DFT results

Within r2SCAN+rVV10, zirconium ditelluride(0001) (No. 165) is found to have an E_vac − E_F of 5.0 eV.
Within r2SCAN+rVV10, magnesium indium gallium selenide (Mg5In4Ga4Se17) (No. 82) is found to have an average volume per atom of 27 A^3/atom.
RbKPdTeO5 (No. 59) was studied in DFT (r2SCAN), where its magnetic moment per atom equals 0.0 μB per atom.
Zr2TcAl3 (P63/mmc) was studied in DFT (r2SCAN), where its density equals 5.75 g/cm³, its E_hull (compound itself excluded from the hull) equals -21 meV per atom, its cohesive energy E_c equals 5.34 eV atom⁻¹ and its density of states at the Fermi energy equals 0.53 per eV per atom.
Within DFT (r2SCAN), Cu6Mg3Zn4Al4Se16 (No. 1) is found to have a magnetic moment per atom of 0.0 μB per atom.
Within a search for hops corrected in HSE06 (with a learned potential, which alone relaxed some or all structures), nickel vanadium oxide (Ni6V2O9) (No. 148) (ion: Cu, by: interstitial, directions: 1) is found to have a copper interstitial migration energy along the most favorable pathway (HSE06) of 3.19 eV.
cobalt niobium sulfide (CoNb4S9) (No. 8) (treated as non-magnetic) was studied in r2SCAN+rVV10, where its ΔE_f equals -0.9 eV atom⁻¹.
CuZn14Ga4Al5V8N32 (P1) was studied in DFT (r2SCAN), where its ΔE_f equals -0.7 eV atom⁻¹.